Simulation summary

| Crystal | System | Theory | Remark | Result |
|---|---|---|---|---|
| the reaction CH3CN* → CH3C* + N* on Ir(111) | - | optB88-vdW//rev-vdW-DF2 | not checked against measurements | energy of reaction with all species adsorbed separately -0.85 eV |
| w-AlN with 6.25% Zr and 2.08% compensating vacancies on the cation sublattice | (0001) film at -2% biaxial strain, one quasi-random Al44Zr3N48 cell, single domain | r2SCAN | the same calculation in r2SCAN+rVV10 missed its lab check | effective piezoelectric coefficient d33,f of a clamped film along the film normal 5.68 pm/V |